formula	symmetry	system	functional	remark	ionization energy [eV]	experiment
NiAs-type magnesium telluride	-	(10$\bar{1}$0)-oriented surface, t$_{film}$ = 10.9 Å	LDA	-	6.1	-
rock salt lead selenide	-	(001)-oriented surface, t$_{film}$ = 15.5 Å	HSE06@PBE	-	4.8	-
ZnPbS$_2$	Cm, no. 8	(010)-oriented surface, t$_{film}$ = 3.8 Å	PW91	doubtful: the cells may differ in a second way, such as a distortion that only some of them made, so their differences needn't come from the stated change	5.6	-
β-germanium nitride	-	(0001)-oriented surface, t$_{film}$ = 4.7 Å	r²SCAN	-	6.3	-
SnLi$_2$N$_2$	P$\bar{3}$m1, no. 164	(11$\bar{2}$0)-oriented surface, t$_{film}$ = 6.5 Å	revPBE+D3(BJ)	-	4.2	-
carbon (C)	-	point defect $\mathrm{Si_{C}}$ in a sheet, biaxial ε$_∥$ = +3.2%, doping level 1 in 32	HSE03	-	4.5	-
Hg$_2$SSe	P3m1, no. 156	(11$\bar{2}$0)-oriented surface, t$_{film}$ = 8.5 Å	HSE06	-	6.1	-
stishovite (SiO2)	P42/mnm	(100) surface, 10.6 Å film	HSE06@PBE	-	10.0	SiO2 (amorphous): ionisation energy = 9.4 eV